compound & symmetry & method & calculated bandgap [eV] \\
\hline
monoclinic GaIn₂AsSb₂ & Pm, no. 6 & r2SCAN meta-GGA & 0.0 \\
hexagonal MoNi₆Si₆ & P6/mmm, no. 191 & r2SCAN+rVV10 & 0.0 \\